Calculated properties

When adsorbed CH₃C(C)NCCH on Co/Si-terminated CoSi(100) is calculated with optB88-vdW//rev-vdW-DF2 (remark: the same calculation in rev-vdW-DF2 missed its lab check), the ΔE_f (vs. CH₄(g), NH₃(g), H₂(g)) is 6.63 eV.
We ran transition-state theory on rev-vdW-DF2//r2SCAN+rVV10 on Mo(CO)6 adsorbed on a full inhibitor layer of pyrrole (bound by pyrrole → C4H4N* + ½ H2; 4.6 per nm²) on bare Mo(110) (1.54 nm² cell) (remark: not checked against measurements; with estimated vibrations) and found that its activation energy of non-dissociative desorption at 250 °C (Arrhenius) is 0.37 eV, its 150 °C rate constant for desorption as the intact molecule, as log10(k/s⁻¹) is 12.0 and its 250 °C rate constant for desorption as the intact molecule, as log10(k/s⁻¹) is 12.9.
When one Cd atom on free-standing monolayer h-BN with a 21.8° tilt boundary of pentagons and heptagons, with B-B bonds (where it lands from above, in a periodic sheet of 96 atoms) is calculated with HSE06+rVV10 on r2SCAN+rVV10 geometries (remark: the cell has a second, opposite boundary), the HOMO energy relative to the vacuum level on the atom's side is -5.62 eV and the LUMO level, with the atom-side vacuum level as zero is -2.08 eV.
When a surface O atom (bonded to 2 Hf, and to Si of the adsorbate; level with the adsorbate-free surface's top heavy atom) beside the adsorbed product of the step O-H* + SiMe3(NMe2) → O-SiMe3* + HNMe2 on monoclinic HfO₂(001) hydroxylated to 7.6 bridged OH groups/nm² (areal coverage of 0.95 per square nanometer) is calculated with r2SCAN+rVV10 (remark: the product may have lower forms), the d_min(O–Hf) is 2.13 Å, the O-Hf bond length (max) is 2.19 Å and the r(O_surf–Si_ads) is 1.66 Å.
When a surface Zr atom (bonded to 6 O, and to Cl of the adsorbate; 1.4 Å below the adsorbate-free surface's top heavy atom; one of 4 alike) beside the adsorbed product of the step HfCl3* → HfCl2* + Cl* (earlier: HfCl4 dissociates at its bond to Cl) on clean monoclinic ZrO₂(1̄11) surface (areal coverage of 0.75 per square nanometer) is calculated with HSE06 ΔSCF on r2SCAN+rVV10 geometries (remark: its lab check passed, but had no case like this; the product may have lower forms; less sure for a transition metal in a compound), the Zr 3d5/2 binding energy shift relative to the substrate peak is 0.21 eV.
We ran r2SCAN-D4//ωB97X-D3(BJ) on the precursor complex in the gas-phase formation of Si(CH₃)₃(NHSi(OSiH₃)₃) and CH₃OH from Si(CH₃)₃(OCH₃) and Si(NH₂)(OSiH₃)₃ (singlet; second reactant: a molecular model of an amino group on oxide; surface modeled: silicon oxynitride) (remark: not checked against measurements) and found that its 298 K enthalpy referenced to the isolated reactants is -29.3 kJ mol⁻¹.
When an O atom (bonded to 3 In and 1 Zn at 1.98 to 2.19 Å) in a-InZnO (In:Zn = 1:3) (melt-quench model no. 2, without defects) is calculated with r2SCAN (remark: such values missed their lab check; a learned potential made the glass), the ¹⁷O QCC (C_Q) is -1.40 MHz and the η_Q is 0.79.
When Cu on Hf's site in HfZrO4 (space group Pc) (polar orthorhombic phase, Hf and Zr in alternate (001) planes, charge -3, atom: O with 2 Zr at 2.05 to 2.17 Å and 1 Hf at 2.07 Å, 3.1 Å from the defect) is calculated with r2SCAN, the QTAIM atomic charge of O in the ground state is -1.31 e and the change in O Bader charge relative to the perfect crystal is 0.04 e.
We ran RPBE//r2SCAN+rVV10 on the reaction Zr* + 4 F* + HI(g) → Zr vacancy + ZrF3I(g) + HF(g) at a top Zr atom (originally bonded to 6 F) on ZrF₄(100) in the β phase (lateral cell area of 1.54 nm²) (remark: r2SCAN+rVV10 missed its lab check on which materials etch) and found that its overall reaction energy per removed atom is 1.01 eV.
When a COD overlayer on Cu(111) (0.9 nm² cell, cod: 1,5-cyclooctadiene) is calculated with rev-vdW-DF2 (remark: not checked against measurements), the adsorption energy per adsorbate averaged over the adlayer, 1.1 per square nanometre, negative if bound is -0.71 eV and the adsorption energy per adsorbate averaged over the adlayer, 2.2 per square nanometre, negative if bound is -0.70 eV.
When tetragonal (P42/nmc) HfO2 with Sc on 6.25% of the cation sites and W on 3.12% of the cation sites (stress-free, one quasi-random Hf29Sc2WO64 cell) is calculated with HSE06 (remark: the same calculation in r2SCAN+rVV10 missed its lab check; the tetragonal cell is distorted, and is tetragonal only on average; linear only in small fields; functionals disagree widely), the direction-averaged clamped-strain static permittivity is 28.5, the lowest principal low-frequency permittivity at constant strain, electronic plus ionic is 17.6, the intermediate principal static dielectric constant (strain-clamped) is 30.9 and the maximum principal value of the clamped static dielectric tensor (constant strain) is 37.2.
We ran HSE06 ΔSCF on r2SCAN+rVV10 geometries on a C atom (bonded to H, 2 C and Mg; one of 7 alike) of intact adsorbed MgCp2 on β-Si₃N₄(0001) surface with 6.0 NH₂ and 6.0 NH groups per nm² (areal coverage of 0.67 per square nanometer) (remark: its lab check passed, but had no case like this; partly dissociated, with a bond stretched by over 18%) and found that its binding energy E_b of the carbon 1s level with respect to the vacuum level of the surface without adsorbates (calibrated to one measured line) is 288.02 eV.
We ran ωB97M-V/C-PCM//B3LYP-D4 on the aqueous cleavage of the Si-O bond of Si(OH)3-OAl(OH)3⁻ (a cluster model of a silicate of Al) by F⁻ (3 additional explicit water molecules, 1 M etchant, associative pathway, not the lowest path found) (remark: this method missed its lab check; continuum solvation is poor at so high a charge; the metal has fewer neighbors than in many solids, so may react far more easily than its film; the metal may hold too few waters; forms with a further bridge, which can be much lower, were left out) and found that its activation free energy at 25 °C (largest rise from the reactants or any earlier minimum) is 101.4 kJ mol⁻¹.
When an unsupported 1.71-nm-thick nanosheet with (0001) faces, made of Ru (space group P6₃/mmc) (8 atomic layers thick, top surface covered by an ordered nitrogen overlayer at 7.9 atoms nm⁻², T = 300 K, current ∥ [112̄0], from atomic-sphere projections) is calculated with r2SCAN, the ballistic conductance projected onto the N adsorbate, normalized to the total is 1.1 %, the layer-resolved ballistic conductance fraction (layer 1 from the top) is 12.0 %, the layer-resolved ballistic conductance fraction (layer 2 from the top) is 12.3 %, the layer-resolved ballistic conductance fraction (layer 3 from the top) is 10.8 %, the layer-resolved ballistic conductance fraction (layer 4 from the top) is 11.7 % and the layer-resolved ballistic conductance fraction (layer 5 from the top) is 12.2 %.
We ran HSE06 on r2SCAN geometries on an O atom (bonded to 3 Ga and 1 Zn at 1.86 to 2.38 Å) in amorphous In-Ga-Zn oxide (In:Ga:Zn = 1:3:2) (defect-free, quenched sample 3) (remark: such values missed their lab check; a learned potential made the glass) and found that its ¹⁷O QCC (C_Q) is 3.48 MHz.
We ran ωB97M-V/SMD//B3LYP-D4 on OH⁻-mediated Si–O bond breaking with N(CH₃)₄⁺ participation in the SiO₂ model compound Si(OSiH₃)₂F-OSiH₃ in water (associative reaction path, 1 M etchant as a preformed complex, 3 added explicit waters) (remark: this method missed its lab check; the change with temperature is unreliable) and found that its activation free energy at 80 °C (largest rise from the reactants or any earlier minimum) is 53.4 kJ mol⁻¹ and its log10 k (Eyring, per bond, k in s⁻¹, 80 °C, 1 M preassociated etchant) is 5.0.
We ran r2SCAN+rVV10 on the reaction O-H* + SiMe3(NEt2) → O-SiMe3* + HNEt2 (SiMe3(NEt2) = (diethylamino)trimethylsilane) on a-Al₂O₃ with an OH site density of 7.2 sites/nm² (lateral cell area: 1.11 nm²) (remark: this method missed its lab check on barriers; one patch of a glass that a learned potential made; the slab has a lower form) and found that its activation barrier relative to the adsorbed state is 0.88 eV and its saddle-point energy relative to the isolated reactants is -0.22 eV.
We ran r2SCAN+rVV10 on rescaled rev-vdW-DF2 geometries on N/Ir(100) (1.7 × 10¹⁴ N atoms/cm², lowest-energy position) (remark: the same calculation in rev-vdW-DF2 missed its lab check on pure metals; the real surface reconstructs, unlike this one) and found that its energy change on dissociating gaseous NH₃ into one N adatom and 3/2 H₂(g) (negative if energy is released) is 0.73 eV.
We ran PBEsol on antipolar ZrO₂ (orthorhombic, Pbca, No. 61) with site occupancies of 3.12% Nb (cation) and 1.56% N (anion) (cell and ions relaxed to zero stress, single Zr₃₁NbO₆₃N SQS cell) (remark: not checked against measurements) and found that its short lattice constant of the pseudocubic cell is 5.017 Å, its b_pc (a_pc ≤ b_pc ≤ c_pc) is 5.067 Å and its largest of the three pseudocubic cell lengths is 5.247 Å.
When gaseous TeH(vinyl) (name: hydrido(vinyl)tellurium) is calculated with r2SCAN-D4//ωB97X-D3(BJ) (remark: not checked against measurements), the VIE is 8.21 eV and the adiabatic ionization energy (AIE) is 8.04 eV.
We ran LAK on r2SCAN geometries on an O atom (bonded to 1 In, 1 Ga and 2 Zn; 3.03 Å from the defect) at an O vacancy holding one H (charge -1; as H on metal; the missing O was bonded to 3 In and 1 Zn; nearest metals Zn at 1.8 Å, In at 2.2 Å, In at 2.7 Å, In at 2.8 Å and In at 3.4 Å) in amorphous In-Ga-Zn oxide (In:Ga:Zn = 2:1:1) (remark: such values missed their lab check; a learned potential made the glass; it may ionize in a larger cell; metals trap two of the electrons, and in HSE06 such forms are almost never as stable as charge +1) and found that its ¹⁷O QCC (C_Q) is 2.37 MHz.
When N_O-Ge_Si in α-quartz SiO₂ (space group P3₂21) (charge 0, spin 1/2, about C1 symmetry, nucleus: O with 1 Si at 1.61 Å and 1 Ge at 1.73 Å, 2.84 Å from the atom with the most spin) is calculated with HSE06, the net p-electron spin within the atom's projector augmented-wave sphere is 0.014 electrons.
We ran rev-vdW-DF2//PBE0-D3(BJ) on the gas-phase reaction CH3N(CH3)CCH → CH3NCCH + CH3 and found that its ΔH_298K of reaction is 262.4 kJ mol⁻¹.
When the reaction Mo(N(CH3)2)(NH3)* → Mo(HN(CH3)2)(NH2)* on Mo/N-terminated β-Mo2N(001) is calculated with rev-vdW-DF2 (remark: this method missed its lab check), the E_TS − E_IS, with the adsorbed reactant as initial state is 1.48 eV.